Computed values

crystal	space group	case	theory	remark	result
Ir5Co4	I4/mmm	(100) surface, 7.8 Å film	PBEsol	not the ground state	N(E) within ~0.2 eV of E_F 1.492 states/eV per atom; spin polarisation near the Fermi level -6.65 %; largest local magnetic moment (spin contribution) 1.841 Bohr magnetons
Sc5Co2	C2/c	(001) surface, 6.3 Å film	HSE06	-	N(E) within ~0.2 eV of E_F 0.728 states/eV per atom
Au2Ba5Rh(100) slab	Pbam	9.0 Å thick film	PBEsol	-	N(E) within ~0.2 eV of E_F 0.814 states/eV per atom
AgPtScZn	F-43m	-	r²SCAN	-	N(E) within ~0.2 eV of E_F 0.473 states/eV per atom; mean carrier speed at the Fermi energy 6.830 10⁵ m/s
AuAg4	I4/m	-	HSE06	-	N(E) within ~0.2 eV of E_F 0.226 states/eV per atom
AuHfTa(100) slab	P4/nmm	5.1 Å thick film	r2SCAN+SOC	-	N(E) within ~0.2 eV of E_F 0.936 states/eV per atom
CGa2La2Ru2(100) slab	C2/m	12.9 Å thick film	r²SCAN	-	N(E) within ~0.2 eV of E_F 0.574 states/eV per atom
CoSi2WZr(100) slab	I-4m2	7.5 Å thick film	PBEsol	-	N(E) within ~0.2 eV of E_F 0.771 states/eV per atom; spin polarisation near the Fermi level -1.25 %; largest local magnetic moment (spin contribution) 0.228 Bohr magnetons
Hf2Si(100) slab	I4/mcm	13.0 Å thick film	r²SCAN	-	N(E) within ~0.2 eV of E_F 0.556 states/eV per atom
4H-Ag(11-20) slab	P6_3/mmc	5.7 Å thick film	r²SCAN	doubtful	N(E) within ~0.2 eV of E_F 0.435 states/eV per atom
MgScPd4Ga2	R-3m	(10-10) surface, 5.1 Å film	optPBE-vdW	-	N(E) within ~0.2 eV of E_F 0.495 states/eV per atom
Zr3Fe	Cmcm	-	PBEsol	-	N(E) within ~0.2 eV of E_F 1.155 states/eV per atom
TiMo2RuN4	P-3m1	(11-20) surface, 4.3 Å film	HSE06	-	N(E) within ~0.2 eV of E_F 0.393 states/eV per atom
N2TiW(11-20) slab	P3m1	7.6 Å thick film	r²SCAN	-	N(E) within ~0.2 eV of E_F 0.425 states/eV per atom
CHf2Zn(11-20) slab	R-3m	6.5 Å thick film	r²SCAN	-	N(E) within ~0.2 eV of E_F 0.665 states/eV per atom
Sr2RhZn	R3m	(11-20) surface, 8.6 Å film	PBEsol	doubtful	N(E) within ~0.2 eV of E_F 0.670 states/eV per atom
CuNi	R-3m	-	EV93	-	N(E) within ~0.2 eV of E_F 1.077 states/eV per atom; mean carrier speed at the Fermi energy 2.771 10⁵ m/s; spin polarisation near the Fermi level -64.58 %; largest local magnetic moment (spin contribution) 0.467 Bohr magnetons
Fe3Ga2(11-20) slab	R-3m	4.0 Å thick film	vdW-DF-cx	-	N(E) within ~0.2 eV of E_F 0.890 states/eV per atom; spin polarisation near the Fermi level -44.05 %; largest local magnetic moment (spin contribution) 2.554 Bohr magnetons
AgCu7(110) slab	P4/mmm	9.2 Å thick film	r²SCAN	-	N(E) within ~0.2 eV of E_F 0.275 states/eV per atom
B3TaTi(001) slab	Cmcm	10.7 Å thick film	HSE06	-	N(E) within ~0.2 eV of E_F 0.244 states/eV per atom
Ag4Cu(100) slab	I4/m	9.5 Å thick film	r2SCAN+SOC	doubtful	N(E) within ~0.2 eV of E_F 0.259 states/eV per atom
NbRu5Si4(101) slab	P4/mmm	8.6 Å thick film	TM	doubtful	N(E) within ~0.2 eV of E_F 0.520 states/eV per atom
AuSc	-	(110) slab, thickness t ≈ 14 Å	MS-PBEl	-	N(E) within ~0.2 eV of E_F 0.759 states/eV per atom
KO3Ru	R-3m	-	HSE06	-	N(E) within ~0.2 eV of E_F 0.392 states/eV per atom